RPBE gives off-center Cl on Al's site in Al2Ti (space group Cmmm) (the 4j Al site, with the a axis shorter than b) (remark: not checked against measurements) a formation energy relative to the most stable Cl site in the extreme Al-rich limit, where a native defect has zero formation energy of 1.58 eV, a formation energy relative to the most stable Cl site in the extreme Ti-rich limit, where a native defect has zero formation energy of 0.00 eV and a formation energy relative to the most stable Cl site, at the midpoint of the chemical potential range of 0.53 eV.